Calculated properties

Al_Si near the interface of SiO2 with the polar (0001) and (000-1) faces of 4H-SiC, interface 2: SiO2 on C-face 4H-SiC(000-1), depth in SiC: 1.4 Å, nearest neighbors of site: 4 C; HSE06 (remark: one site in one model; one charge is only metastable; includes a wider rearrangement of the stack; this method missed its lab check); trap energy ET − EV for the +1/0 transition, with EV of 4H-SiC -0.88 eV; ε(+1/0) relative to the conduction band minimum of 4H-SiC, measured downward 4.01 eV; (+1/0) charge transition level above the VBM of amorphous SiO2 1.49 eV; trap depth below the conduction band of amorphous SiO2, +1/0 transition 5.98 eV